Computed values

Al(CH$_{3}$CH(CH$_{2}$)CH$_{3}$)3* → Al(CH$_{3}$CH(CH$_{2}$)CH$_{3}$)2* + CH$_{3}$CH(CH$_{2}$)CH$_{3}$* on Al-terminated Ni$_{2}$Al$_{3}$(10$\bar{1}$1)
functional: rev-vdW-DF2
breaking Al-C bond distance at the TS: 2.47 angstrom
imaginary frequency of the transition state (magnitude, rigid slab): 89 1/cm
total net Bader charge of the adsorbed species in the TS geometry: -0.71 e
E$_{ZPE}$(TS) − E$_{ZPE}$(IS): -0.02 eV